| formula | space group | system | theory | result |
|---|---|---|---|---|
| Ge2N2O | Cmc21 | - | PBE0@PBE | calculated VBM–CBM gap 5.01 eV |
| hexagonal AgYO2 | P63/mmc, hexagonal | (0001) plane strained biaxially by +3.6%, remaining dimensions unchanged | GLLB-SC | calculated direct gap Eg,dir 4.407 eV |
| ThPt2Si2 | P4/nmm | -1% biaxial strain in the (001) plane | CHGNet 0.3.0 (machine-learned potential) | E_strain 0.948 meV atom⁻¹; half-trace of the in-plane stress tensor (compression negative) -0.801 GPa |
| monoclinic Nb5TaC2N4 | C2/m, monoclinic | - | DFT-PBE | electronic density of states near the Fermi level (within about 0.4 eV) 0.374 states/eV per atom |